C$_{7}$GePb$_{2}$Si$_{6}$ (space group P3m1), -1.2% biaxial strain in the (0001) plane by DFT-LDA -> V/N 12.9 Å^3/atom
Cd$_{2}$Cl$_{3}$P$_{3}$Ti$_{2}$ (space group C2/m) by PBE+D3(BJ) -> E$_{form}$ -0.65 eV per atom
Fe2CoNi (space group P4/mmm) by DFT (PBEsol) -> net magnetic moment μ 2.01 Bohr magnetons per atom
BaCuGaP$_{2}$ (space group I$\bar{4}$m2) by WC -> V/N 19.9 Å^3/atom